{"formula": "single-electron reduction of the [WOF₅]⁻ monoanion to the [WOF₅]²⁻ dianion in aqueous solution", "xc": "ωB97M-V/SMD//B3LYP-D4 with no outer waters and a literature proton hydration energy", "remark": "this method missed its lab check; the method's mean absolute error on like measurements is 0.49 V", "standard electrode potential vs SHE [V]": -0.21}